RPBE//rev-vdW-DF2 predicts that the step HCOOH* → COOH* + H* on DMPD-precovered Ru(10-15) (1.2 DMPD/nm²) (1.69 nm² cell, dmpd: 2,4-dimethylpentadienyl) (remark: any barrier to entering the layer is left out) has an energy of the transition state relative to the gas-phase reactant of -0.19 eV.
RPBE//rev-vdW-DF2 predicts that Si2Cl6* → SiCl2SiCl3* + Cl* on a CoSi(100) slab (Co/Si-terminated) with a preadsorbed EtCp coverage of 1.9 nm⁻² (surface cell area 1.56 nm²) has an energy of the transition state relative to the gas-phase reactant of 0.72 eV.
r²SCAN+rVV10//rev-vdW-DF2 gives the reaction SiHCl3* → SiCl3* + H* on Si-terminated MnP-type RhSi(011) (axes b < a < c) precovered with 20.2 Rh per nm² (1.58 nm² cell) (remark: the same calculation in rev-vdW-DF2 missed its lab check on clean surfaces' barriers; the path may rise further; only an estimate, as no saddle converged; further bonds break past the saddle) an energy of the transition state relative to the gas-phase reactant of -0.88 eV.
RPBE//rev-vdW-DF2 gives the reaction Sc(Me-amd)Cp2* → Sc(CH3NC(CH3)NCH2)Cp2* + H* on Al/Sc-terminated Al3Sc(111) precovered with 2.5 CH3CH(CH2)CH3 per nm² (2.03 nm² cell, Me-amd: N,N'-dimethylacetamidinate) (remark: any barrier to entering the layer is left out) an energy of the transition state relative to the gas-phase reactant of 2.17 eV.
RPBE//rev-vdW-DF2 gives the elementary step Al(CH3)2Cl* → Al(CH3)2* + Cl* on NiAl(110) (Al/Ni termination, CO precoverage 8.5 nm⁻²) (surface cell area 0.94 nm²) (remark: the saddle has no imaginary mode on a rigid slab; any barrier to entering the layer is left out) an energy of the transition state relative to the gas-phase reactant of 1.22 eV.
optB88-vdW//rev-vdW-DF2 predicts that SiI3OCH(CH3)2* → SiI2OCH(CH3)2* + I* on the Si/Ti-terminated C54-TiSi2(131) surface (lattice parameters a < b < c) (remark: the same calculation in rev-vdW-DF2 missed its lab check; it probably has a faster way to split; the top lies below the separated reactants or products) has an energy of the transition state relative to the gas-phase reactant of -2.99 eV.
RPBE//rev-vdW-DF2 gives the reaction Ir(Me-amd)(CO)2* → Ir(CO)2* + Me-amd* on Ir(111) precovered with 7.4 Si per nm² (1.61 nm² cell, Me-amd: N,N'-dimethylacetamidinate) (remark: the barrier may be far too high, as the path may not begin at the reactant's lowest pose; the path may rise further; only an estimate, as no saddle converged) an energy of the transition state relative to the gas-phase reactant of -0.16 eV.
rev-vdW-DF2 gives the dissociation of adsorbed CH3OH into adsorbed CH3O and H on CH2CHCH2-precovered Rh(211) (2.8 CH2CHCH2 per nm²) (surface cell area 1.07 nm²) (remark: this method missed its lab check on clean surfaces' barriers; any barrier to entering the layer is left out) an energy of the transition state relative to the gas-phase reactant of 0.08 eV.